r2SCAN+rVV10 predicts that BeGaSiP<sub>3</sub> (Cc) has an energy of formation of -0.46 eV per atom.
DFT-r2SCAN predicts that Co<sub>2</sub>Sn<sub>2</sub>Ge (P-4c2) has an energy of formation of 0.20 eV per atom.
r2SCAN+U gives AcNiO<sub>3</sub> (Pm-3m) a density of 9.30 g/cm³, an energy above competing phases of -76 meV/atom and a states at Fermi level of 0.12 per eV per atom.
DFT-r2SCAN gives Co3NiSn2 (P-3m1) a net moment of 0.83 μB per atom.
DFT-r2SCAN predicts that ScNi<sub>4</sub>S<sub>2</sub> (P4<sub>2</sub>/mnm) has a volume of 12.1 Å³ per atom.
DFT-r2SCAN predicts that Hf<sub>11</sub>N<sub>12</sub> (R-3m) has a shear modulus of 167 GPa and a Young's modulus of 412 GPa.
r2SCAN+U gives Fe<sub>3</sub>AlO<sub>6</sub> (Ia-3) a bulk modulus of 208 GPa.
DFT-r2SCAN gives AgPdF<sub>3</sub> (R-3c) an energy of formation of -1.33 eV per atom.